Computed values

formula & symmetry & case & functional & result \\
\hline
VP4 & C2/c & at 600 K & r2SCAN & lattice thermal conductivity 12 W/m·K; isotope-pure lattice thermal conductivity (LTC) 12 W/m·K; κ_lat (grain size 100 nm) 8.3 W/m·K; phononic thermal diffusivity 5.0 mm²/s; C_V 2.38 MJ/(m³ K); heat-capacity-weighted relative anharmonic linewidth (% of phonon frequency) 1.1 \\
BaC2O2N2 (barium cyanate) & No. 167 & at T = 300 K & r2SCAN & phononic part of the thermal conductivity for heat flow along the crystallographic a axis 1.5 W/m·K; lattice thermal conductivity along the b axis 1.5 W/m·K; c-axis lattice thermal conductivity 1.2 W/m·K \\
KErS2 & No. 166 & at T = 300 K & r2SCAN+rVV10 & lattice thermal conductivity 5.5 W/m·K; isotope-pure lattice thermal conductivity (LTC) 5.5 W/m·K; κ_lat (grain size 100 nm) 3.7 W/m·K; phononic thermal diffusivity 3.5 mm²/s; C_V 1.56 MJ/(m³ K); heat-capacity-weighted relative anharmonic linewidth (% of phonon frequency) 1.4 \\
SrMgCr(PO4)2 & No. 2 & at T = 600 K & r2SCAN+U & phononic part of the thermal conductivity for heat flow along the crystallographic a axis 1.3 W/m·K; lattice thermal conductivity along the b axis 1.4 W/m·K; c-axis lattice thermal conductivity 1.2 W/m·K \\
NbSe2Br2 & C2/m & at 600 K & r2SCAN+rVV10 & phononic part of the thermal conductivity for heat flow along the crystallographic a axis 1.9 W/m·K; lattice thermal conductivity along the b axis 2.9 W/m·K; c-axis lattice thermal conductivity 0.62 W/m·K \\
ZnNiFeF6 & P42nm & at 300 K & r2SCAN+U & lattice thermal conductivity 7.4 W/m·K; isotope-pure lattice thermal conductivity (LTC) 7.5 W/m·K; κ_lat (grain size 100 nm) 5.6 W/m·K; phononic thermal diffusivity 2.4 mm²/s; C_V 3.05 MJ/(m³ K); heat-capacity-weighted relative anharmonic linewidth (% of phonon frequency) 2.4 \\
ordered Ba0.2Ca0.8Te & No. 12 & at T = 300 K & r2SCAN+rVV10 & phononic part of the thermal conductivity for heat flow along the crystallographic a axis 3.8 W/m·K; lattice thermal conductivity along the b axis 4.5 W/m·K; c-axis lattice thermal conductivity 3.9 W/m·K \\
ZrSnSe4 & No. 44 & at T = 600 K & r2SCAN+rVV10 & lattice thermal conductivity 1.5 W/m·K; isotope-pure lattice thermal conductivity (LTC) 1.5 W/m·K; κ_lat (grain size 100 nm) 1.2 W/m·K; phononic thermal diffusivity 0.95 mm²/s; C_V 1.55 MJ/(m³ K); heat-capacity-weighted relative anharmonic linewidth (% of phonon frequency) 7.2 \\